LiZn2BS4 (Pnma)
functional: HSE06
net magnetic moment μ: 0.00 Bohr magnetons per atom

Ba3SnO (Imma)
functional: r2SCAN+rVV10
net magnetic moment μ: 0.00 Bohr magnetons per atom

Ti4CuAu3 (P4mm)
functional: PBEsol
net magnetic moment μ: 0.00 Bohr magnetons per atom

orthorhombic GeSe
functional: r2SCAN+D4
net magnetic moment μ: 0.00 Bohr magnetons per atom

BaB5C2N2H3 (Pc)
functional: r2SCAN
net magnetic moment μ: 0.00 Bohr magnetons per atom

CsTa6Te12 (P-1)
functional: r2SCAN+rVV10
net magnetic moment μ: 0.00 Bohr magnetons per atom

Co2(SeO3)F2 (Pnma)
functional: r2SCAN+U
net magnetic moment μ: 0.00 Bohr magnetons per atom

ZnFe2O4 (Fd-3m)
functional: PBEsol
net magnetic moment μ: 0.29 Bohr magnetons per atom

BaY2Hf4S12 (C2/m)
functional: r2SCAN+rVV10
net magnetic moment μ: 0.00 Bohr magnetons per atom

V3Te (Pm-3n)
functional: r2SCAN
net magnetic moment μ: 0.00 Bohr magnetons per atom

Tl3Ta3O10 (I41/amd)
functional: r2SCAN
net magnetic moment μ: 0.00 Bohr magnetons per atom

TlCuZn14S16 (I-42m)
functional: r2SCANh
net magnetic moment μ: 0.00 Bohr magnetons per atom

CsLiUSe3 (Cmcm)
functional: r2SCAN+rVV10
net magnetic moment μ: 0.00 Bohr magnetons per atom

BaTe (R-3m)
functional: r2SCAN+rVV10
net magnetic moment μ: 0.00 Bohr magnetons per atom

CaCdBe(SO4)F4 (I-4m2)
functional: HSEsol
net magnetic moment μ: 0.00 Bohr magnetons per atom

Nb (P4_2/mnm)
functional: r2SCAN
net magnetic moment μ: 0.00 Bohr magnetons per atom

Ti2TaV3C4 (R-3m)
functional: r2SCAN
net magnetic moment μ: 0.00 Bohr magnetons per atom

SbTeSe (C2/m)
functional: r2SCAN+rVV10
net magnetic moment μ: 0.00 Bohr magnetons per atom

LiCu2Cd2In3Se8 (Pmm2)
functional: r2SCAN+rVV10
net magnetic moment μ: 0.00 Bohr magnetons per atom

LuMo(PO4)3 (R3c)
functional: r2SCAN
net magnetic moment μ: 0.00 Bohr magnetons per atom

La5Zn3P3O5Br2 (P4/nmm)
functional: r2SCAN
net magnetic moment μ: 0.00 Bohr magnetons per atom

Li3YN2 (P-3m1)
functional: r2SCAN
net magnetic moment μ: 0.00 Bohr magnetons per atom

Cu2PtSiSe4 (I-42m)
functional: HSE06
net magnetic moment μ: 0.00 Bohr magnetons per atom

NiGa16Sn7O40 (Pmm2)
functional: PBEsol
net magnetic moment μ: 0.00 Bohr magnetons per atom